{"compound": "ordered W0.5Mo0.5O3", "space_group": "P4mm", "method": "rSCAN", "remark": "doubtful", "hole effective mass (harmonic mean over directions) [m_e]": 1.601}
{"compound": "tungsten sulfoselenide (WSeS)", "space_group": "P-6m2", "system": "-2.25% uniaxial strain along [11-20], other dimensions held", "method": "PBE+D3(BJ)", "hole effective mass (harmonic mean over directions) [m_e]": 0.854, "strain energy [meV atom⁻¹]": 7.289, "σ (uniaxial, tension positive) [GPa]": -5.620}
{"compound": "zinc orthotellurate (Zn3TeO6)", "space_group": "R3", "system": "-1.2% biaxial strain in the (0001) plane", "method": "GGA-PBEsol", "hole effective mass (harmonic mean over directions) [m_e]": 1.768, "strain energy [meV atom⁻¹]": 3.545, "average in-plane stress (σxx + σyy)/2 (tensile > 0) [GPa]": -4.167}
{"compound": "CSiO4", "space_group": "F-43m", "method": "r²SCAN", "remark": "doubtful", "hole effective mass (harmonic mean over directions) [m_e]": 1.422}
{"compound": "β-silicon nitride", "system": "+1.5% shear strain between [11-20] and [1-100]", "method": "GLLB-SC", "hole effective mass (harmonic mean over directions) [m_e]": 1.196}
{"compound": "zinc metastannate (ZnSnO3)", "space_group": "R3c", "system": "+0.75% uniaxial strain along [0001]", "method": "GGA-PBE", "remark": "doubtful", "hole effective mass (harmonic mean over directions) [m_e]": 2.264}
{"compound": "Ta2S5", "space_group": "Pmmn", "method": "GGA-PBE", "hole effective mass (harmonic mean over directions) [m_e]": 1.101, "energy per atom referenced to the Pmm2 structure [meV atom⁻¹]": -101.7}
{"compound": "Au3KS2", "space_group": "C2/m", "system": "-0.75% biaxial strain in the (001) plane", "method": "PBE+D3", "remark": "doubtful", "hole effective mass (harmonic mean over directions) [m_e]": 1.872}
{"compound": "GeO8PbSi2", "space_group": "P3m1", "method": "r2SCAN+rVV10", "hole effective mass (harmonic mean over directions) [m_e]": 2.304}
{"compound": "tetragonal CaTiO3", "space_group": "I4/mcm", "method": "r²SCAN", "hole effective mass (harmonic mean over directions) [m_e]": 1.962}
{"compound": "ordered Ge0.25Si0.75", "space_group": "P3m1", "method": "GFN1-xTB (tight binding)", "hole effective mass (harmonic mean over directions) [m_e]": 0.320}
{"compound": "In5N6Y", "space_group": "C2/m", "system": "on the lattice of YSc5N6", "method": "GGA-PBE", "remark": "doubtful", "hole effective mass (harmonic mean over directions) [m_e]": 0.524}
{"compound": "Zr3Si3N8", "space_group": "R-3m", "system": "on the lattice of Zr3Ge3N8", "method": "GGA-PBEsol", "hole effective mass (harmonic mean over directions) [m_e]": 0.631}
{"compound": "Hf2TiGeO8", "space_group": "P2", "method": "r²SCAN", "remark": "doubtful", "hole effective mass (harmonic mean over directions) [m_e]": 2.985}
{"compound": "AlGaIn6Se8", "space_group": "Amm2", "method": "GGA-PBE", "hole effective mass (harmonic mean over directions) [m_e]": 0.476}
{"compound": "AlInO3", "space_group": "R32", "system": "-2.25% biaxial strain in the (11-20) plane", "method": "PBE+D3(BJ)", "remark": "doubtful", "hole effective mass (harmonic mean over directions) [m_e]": 1.329}
{"compound": "vacancy-ordered double perovskite cesium tellurium chloride", "method": "GGA-PBEsol", "hole effective mass (harmonic mean over directions) [m_e]": 2.103}
{"compound": "orthorhombic silicon disulfide", "system": "at 8 GPa", "method": "revPBE+D3(BJ)", "hole effective mass (harmonic mean over directions) [m_e]": 0.855}
{"compound": "Au6Cs4S5", "space_group": "P31m", "system": "+4.5% biaxial strain in the (0001) plane", "method": "PBEsol+D3(BJ)", "remark": "doubtful: it relaxed to a cell whose proportions differ from the given one's by over 8%", "hole effective mass (harmonic mean over directions) [m_e]": 1.256, "strain energy [meV atom⁻¹]": 12.99, "average in-plane stress (σxx + σyy)/2 (tensile > 0) [GPa]": 1.633}
{"compound": "Zn3S2Se", "space_group": "P3m1", "system": "+2.4% biaxial strain in the (11-20) plane, other dimensions held", "method": "GLLB-SC", "hole effective mass (harmonic mean over directions) [m_e]": 0.389}
{"compound": "CsCl-type cesium auride", "system": "at 4 GPa", "method": "GGA-PBE", "hole effective mass (harmonic mean over directions) [m_e]": 0.103}
{"compound": "ScAlO3", "space_group": "Cm", "method": "GGA-PBEsol", "remark": "doubtful", "hole effective mass (harmonic mean over directions) [m_e]": 1.703}
{"compound": "HfO2PbS", "space_group": "P4/mmm", "system": "at 3 GPa", "method": "optB86b-vdW", "hole effective mass (harmonic mean over directions) [m_e]": 0.289}
{"compound": "BaBiClO2", "space_group": "Cmcm", "method": "PBE+D4", "hole effective mass (harmonic mean over directions) [m_e]": 2.551}